Simulation summary

[r²SCAN+rVV10] CaAlC2 (P1): net magnetization = 0.00 Bohr magnetons per atom
[r²SCAN+DMFT at 600 K with a fixed double counting, paramagnetic] ScZrFe3Ru (R3m), double counting: fixed, bands: r2scan, kelvin: 600: PM-state E_gap (DMFT) = 0.0 eV, maximum single-axis long-lived local moment of the paramagnetic phase from DMFT = 0.77 μ_B, largest instantaneous local magnetic moment along one axis from DMFT = 1.94 μ_B